## clean TiN(100) surface, surface Ti atom (bonded to 5 N, and to O of the adsorbate; 0.3 Å above the adsorbate-free surface's top heavy atom; one of 4 alike) beside intact adsorbed RuO4, adsorbate coverage of 0.86 per nm²
r²SCAN ΔSCF on r²SCAN+rVV10 geometries results
remark: its lab check passed, but had no case like this; partly dissociated, with a bond stretched by over 18%
core-level Ti 2p3/2 binding-energy shift (relative to the substrate's own line): 0.53 eV
initial-state part of the Ti 2p3/2 shift (relative to the substrate's own line): 0.05 eV
final-state (screening) part of the Ti 2p3/2 shift (relative to the substrate's own line): 0.48 eV

## clean (001) face of TiSi$_{2}$ in the C54 structure, surface Ti atom (bonded to 8 Si, and to O of the adsorbate; 0.1 Å above the adsorbate-free surface's top heavy atom; one of 2 alike) beside intact adsorbed MoO2Cl2, adsorbate coverage of 0.64 per nm²
r²SCAN ΔSCF on r²SCAN+rVV10 geometries results
remark: its lab check passed, but had no case like this; the thin slab distorts; the surface is metastable, as it has a lower form; partly dissociated, with a bond stretched by over 18%; at best metastable, as a reacted form is lower
core-level Ti 2p3/2 binding-energy shift (relative to the substrate's own line): 0.82 eV
initial-state part of the Ti 2p3/2 shift (relative to the substrate's own line): 0.95 eV
final-state (screening) part of the Ti 2p3/2 shift (relative to the substrate's own line): -0.13 eV